Simulation summary

Fe2Pt (space group Fd-3m), (110) facet by r2SCAN -> WF 4.28 eV